Computed values

Crystal	Space group	System	Theory	Remark	Result
interstitial C inside the layer of free-standing monolayer InSe	-	-	dielectric-dependent range-separated hybrid r²SCAN	-	ground-state charge for electron chemical potential at midgap 0.00 e; stable charge state, max. 1 e; lower end of the range of stable charges -2 e
amorphous In-Ga-O with In:Ga = 2:1	-	In atom (neighbours O at 2.02, 2.07, 2.09, 2.13 and 2.21 Å; nearest metal In at 3.08 Å; 5.3 Å from the defect) at an O vacancy (charge +1; the missing O was bonded to 2 In and 2 Ga; nearest metals Ga at 1.8 Å, Ga at 1.9 Å, In at 2.6 Å, In at 2.9 Å and Ga at 3.4 Å)	HSE06 on r²SCAN geometries	not checked against measurements; a learned potential made the glass; this method's Ga and In couplings were 30 to 70% too small in two measured radicals; the isotropic part lacks core polarization; this form is never the stable one in HSE06	isotropic ¹¹⁵In HFCC 56.8 MHz; ¹¹⁵In hyperfine coupling tensor principal component (smallest in magnitude) 53.3 MHz; ¹¹⁵In A-tensor principal value (middle by absolute value) 53.6 MHz; largest-magnitude principal value of the ¹¹⁵In hyperfine tensor 63.4 MHz
polar orthorhombic HfO2 (space group 29) with a cation-site Ce fraction of 6.25%	-	(111) film at +2% biaxial strain, one quasi-random Hf30Ce2O64 cell	r²SCAN+rVV10	not checked against measurements	lattice constant a 5.298 Å; b-axis lattice parameter 5.092 Å; cell parameter c 5.108 Å
the reaction N2* → 2 N* on Mo(110) precovered with 10.7 F per nm²	-	1.12 nm² cell	RPBE//rev-vdW-DF2	the layer has a lower arrangement that the search missed; the layer rearranges into a higher form than its reference, and a lower one may exist; any barrier to entering the layer is left out	energy of the activated complex relative to the reactant in the gas phase 0.60 eV
BN	F-43m	interstitial Fe, charge +2, no free-carrier scattering, 1e20 defects/cm³, 300 K, relaxation-time approximation	PBEsol (partly with r²SCAN force constants) + T-matrix and Boltzmann transport	the same calculation in r2SCAN missed its lab check on dopants that give free carriers; the defect's scattering is probably a little low; from a small supercell, whose images affect the defect strongly; rough, as an atom is too loosely held to be harmonic	upper cutoff frequency for 50% of the cumulative phonon thermal conductivity 14 THz; cutoff phonon mean free path for 50% accumulation of κ_lat 34 nm
isolated Pb adatom on single-layer MoS2	-	-	PBEsol	the same calculation in r2SCAN+rVV10 missed its lab check on barriers	lowest-barrier direction's hop activation energy 0.084 eV
glassy HfSiO4	-	reaction Hf-O + HCl → Hf-Cl + H-O of one molecule with one Hf-O bond, at one 2.16 Å bond picked as typical, with the attacked Hf bonded to 7 O, and the leaving O to 1 Si and 2 Hf at angles of 91° and 137° to the bond	transition-state theory on r²SCAN+rVV10	not checked against measurements; a learned potential made the glass; may be several orders of magnitude too high; the search is unsure in glasses with a metal; rough, as the saddle's unstable mode wasn't resolved; the attacked bond doesn't fully break; no tunnelling or back reaction	log10 of the rate constant in s⁻¹ from the pre-reaction complex at 25 °C 5.7; common logarithm of the rate per bond in s⁻¹ at sorption equilibrium with 1 bar of gas at 25 °C -2.3
HfO2	Pca21	vacancy of Hf, charge -3, spin 1/2, about C1 symmetry, nucleus: Hf with 7 O at 2.00 to 2.31 Å, 4.15 Å from the atom with the most spin	r²SCAN on HSE06 geometries	this charge is never the stable one; the electron may be partly the host's own; the isotropic part lacks core polarization	isotropic hyperfine coupling constant of ¹⁷⁷Hf 17.8 MHz; axial hyperfine constant b of hafnium-177 with A∥ = a + 2b 3.40 MHz
gas-phase dissociative ionization e⁻ + Te(NH2)(NEtMe) → Te(NEtMe)⁺ + NH2 + 2 e⁻	-	-	ωB97M-V//ωB97X-D3(BJ)	not checked against measurements; a ground state's spin is unsure; spin-contaminated	thermochemical reaction threshold ΔE(0 K) 9.62 eV
amorphous Al2O3 with 7.2 OH per nm²	-	reaction O-[C6H15Si]* + MoO2Cl2 → O-MoOCl2(O[C6H15Si])* at a full inhibitor layer of butyl(dimethylamino)dimethylsilane (bound by SiMe2(nBu)(NMe2) + H* → SiC6H15* + C2H7N; 2.7 per nm²), 1.11 nm² cell, gas at 10 Pa	transition-state theory on HSE06-D3(BJ)//r²SCAN+rVV10	not checked against measurements; a higher saddle may lie on the way; an unconfirmed saddle; one patch of a glass that a learned potential made; the product can fall back, so it assumes a further step that takes 1 s; the slab has a lower form; with estimated vibrations	log10 of the net turnover frequency in s⁻¹ at 250 °C, neglecting competing reactions -8.4; log10 of the net turnover frequency in s⁻¹ at 400 °C, neglecting competing reactions -8.8; log10 of the net turnover frequency in s⁻¹ at 550 °C, neglecting competing reactions -9.8
Ta	P42/mnm	Si on Ta's site, the lowest of the inequivalent sites	r2SCAN	-	net Bader charge of silicon -1.22 e; magnetic moment on the Si atom 0.0 μ_B; relaxation volume -7.5 Å3; closest Si-Ta contact 2.72 Å
atomistic model 4 of SiO2 on the basal planes of 4H-SiC	-	C atom (bonded to 1 N at 1.57 Å and 3 Si at 1.93 to 1.96 Å; bonded to the added N; 1.3 Å into the 4H-SiC from the interface at the Si face (0001) of 4H-SiC) at a C dangling bond (backed by three C, a C on a Si site of the top layer) with N in place of the C (charge 0; 0.9 Å into the 4H-SiC from the interface at the Si face (0001) of 4H-SiC) in a stack	HSE06 ΔSCF	atoms' shifts narrowly missed their lab check; one small model of the interface	C 1s CLS vs. the mean BE inside defect-free 4H-SiC 1.38 eV
α-cristobalite SiO2(101) with 4.9 NH2 per nm²	-	band of the antisymmetric Si-N stretch of NH bonded to two Si (one mode per cell) at the reacting site after the step N-H* + SiMe3(NMe2) → N-SiMe3* + HNMe2, 1.6 nm² cell	rev-vdW-DF2	one of several forms of this termination; the product may have lower forms	d_avg of the bonds involved in the stretching mode 1.726 Å
ordered Hf0.5Zr0.5O2	Pc	H-H pair (H_{i}–H_{i}), an ordered alloy, in its lowest form at each charge	DD-r²SCAN	the pair may not be bound; not checked against measurements	lowest eigenvalue of the elastic dipole tensor in charge state +2, with the Fermi level at the VBM (positive for lattice expansion) -1.1 eV; middle eigenvalue of the elastic dipole tensor, charge state +2, EF at the valence band maximum (positive for lattice expansion) 8.1 eV; P1 in the +2 charge state for EF = Ev (elastic dipole principal values ordered P1 ≥ P2 ≥ P3, positive for dilatation of the crystal) 9.1 eV
dissociation of adsorbed CH3C(CH3)NCCH2 into CH3C(CH2)NCCH2* and H* on Si-terminated NiSi2(111)	-	-	harmonic transition-state theory on optB88-vdW//rev-vdW-DF2	the same calculation in rev-vdW-DF2 missed its lab check on barriers	log₁₀ of the forward rate constant kf (s⁻¹) at 200 °C 5.0; log₁₀ of the forward rate constant kf (s⁻¹) at 300 °C 6.2; log₁₀ of the forward rate constant kf (s⁻¹) at 400 °C 7.0; log10 of the reverse rate constant in s⁻¹ at 300 °C, per site at unit coverages 6.5
reaction Ru(cod)* + O* → Ru(cyclo[CCH2CH2CHCHCH2CH2CH])* + OH* on Ru(0001)	-	cod: 1,5-cyclooctadiene	harmonic transition-state theory on RPBE//rev-vdW-DF2	-	log10(kf/s⁻¹) at 200 °C, per site at unit coverages 0.4; log10(kf/s⁻¹) at 300 °C, per site at unit coverages 2.6; log10(kf/s⁻¹) at 400 °C, per site at unit coverages 4.1; log10 of the reverse rate constant in s⁻¹ at 300 °C, per site at unit coverages 7.4
cubic Laves phase Al2Lu	Fd-3m	(111) top surface, current in that plane and perpendicular to [10-1], single crystal with fully diffuse surfaces	r²SCAN + a Boltzmann size-effect model	not checked against measurements; its bulk resistivity comes from a calculation that missed its lab check	ρ_film (5 nm, 295 K) 35.4 micro-ohm cm; ρ_film (10 nm, 295 K) 27.9 micro-ohm cm; ρ_film (20 nm, 295 K) 24.1 micro-ohm cm
Al(N(CH3)2)(Me-amd) adsorbed on Al/Ni-terminated NiAl(110)	-	Me-amd: N,N'-dimethylacetamidinate	r²SCAN+rVV10//rev-vdW-DF2	the same calculation in rev-vdW-DF2 missed its lab check	formation energy referenced to solid Al and gas-phase CH4, NH3 and H2 3.49 eV
Ge–O bond cleavage in GeF3-OGe(OH)3 (a cluster model of GeO2) by H2O2 in aqueous solution with the reagent's O–O bond left intact	-	3 further explicit waters, etchant at 1 mol/L, associative path	ωB97M-V/SMD//B3LYP-D4	this method missed its lab check	contribution of the gas-phase electronic energy to Δ‡G at T = 25 °C 47.3 kJ mol⁻¹; continuum solvation term of the activation Gibbs energy ΔG‡ at 25 °C -7.7 kJ mol⁻¹; zero-point energy contribution to the Gibbs free energy of activation at 25 °C 1.5 kJ mol⁻¹; ΔH_therm contribution to ΔG‡(25 °C) -3.3 kJ mol⁻¹; entropic contribution (−TΔS‡) to the Gibbs free energy of activation at 25 °C 5.6 kJ mol⁻¹
Ag1 Cd1 Sb1	F-43m	r2SCAN structure	LAK	without dispersion, so weakly bound layers or chains may lie too far apart	ρλ at constant λ 19.8 ×10⁻¹⁶ Ω m²
an antiparallel bilayer of PtSe2 on SnS2 with its upper layer shifted 5/12 of the cell's long diagonal from AbC CbA stacking	-	sites lettered from the bottom, anions in capitals, strained to a common lattice, AbC AcB is at 1/3	r²SCAN+rVV10	not checked against measurements	stacking energy with respect to AbC AcB 10.87 meV per unit cell; interlayer gap Δz between the interfacial atomic planes 3.140 Å; electrostatic potential step Δφ across the slab (vacuum above minus below) 13.2 mV
Al1 N1	P63mc	primary knock-on nitrogen atom, wurtzite structure, bonded to 4 Al, 192-atom cell at 0 K, kicked about 3° off the line of one of its bonds, away from that neighbour, 68° from pointing at a bonded neighbour, 106° from the c axis, on a line that passes 1.4 Å from the N atom 4.1 Å ahead, one trajectory after a recoil of 22.6 eV	RPBE on r²SCAN geometries	not checked against measurements	excess potential energy ΔE_pot over the pristine lattice at the trajectory's highest-energy snapshot 16.72 eV
aqueous half-reaction [Ru(NO3)(H2O)5]²⁺ + e⁻ ⇌ [Ru(NO3)(H2O)5]⁺	-	ligand, in any protonation state: nitrate	PBE0-D3(BJ)/SMD//B3LYP-D4 with 12 explicit outer waters	the method's mean absolute error on like measurements is 0.19 V	standard electrode potential vs SHE 0.27 V
[Sr(NH2OH)(H2O)7]²⁺ dissolved in water	-	dodecahedral, singlet, ligand bound by 1 amine N, protonated at O on N; ligand, in any protonation state: hydroxylamine	ωB97M-V/SMD//B3LYP-D4 with no outer waters	-	Wiberg bond order between strontium and the ligand's amine nitrogen 0.06; lowest Sr–O(H2O) WBI 0.04; largest Sr–water Wiberg bond order 0.05